DFT results

Formula & Method & ΔEf [eV/atom] \\
\hline
B20 SnRh & BEEF-vdW & -0.45 \\